crystal & space group & method & atomic volume [Å³/atom] \\
\hline
TiAgCuFr$_2$Te$_4$ & No. 21 & PET-MAD-S 1.6+D3(BJ) (machine-learned potential) & 35 \\